Simulation summary

[HISS] S substituted for the threefold-coordinated N of a dangling bond backed by three Ga, near the interface of Si3N4 with the polar faces of GaN, 1.0 Å into the GaN from interface 2, the N face, (000-1), of GaN against Si3N4 (remark: one site in one model; the defect moves or rebonds away from this site; not checked against measurements): passivation reaction energy (negative if exothermic) exchanging atoms with orthorhombic S8 and N2 molecules (Fermi level at mid-gap of GaN) = -0.72 eV